Mg7TiH16 (space group Fm-3m)
functional: DFT-r2SCAN
density of electronic states at εF: 0.033 per eV per atom

In2SrGe2 (space group P-3m1)
functional: DFT-r2SCAN
density of electronic states at εF: 0.072 per eV per atom

Ag7MnF12 (space group P-1)
functional: r2SCAN+U
density of electronic states at εF: 0.13 per eV per atom

InY6Si2Se3 (space group C2/m)
functional: r2SCAN+rVV10
density of electronic states at εF: 0.34 per eV per atom

Ni2PdSb (space group Pmmn)
functional: DFT-r2SCAN
density of electronic states at εF: 0.63 per eV per atom

Al4Cu4Ca3 (space group I-43m)
functional: DFT-r2SCAN
density of electronic states at εF: 0.67 per eV per atom

Al5Pt3Mg2 (space group Cmc21)
functional: DFT-r2SCAN
density of electronic states at εF: 0.30 per eV per atom

Ta3S5 (space group P1)
functional: DFT-r2SCAN
density of electronic states at εF: 0.047 per eV per atom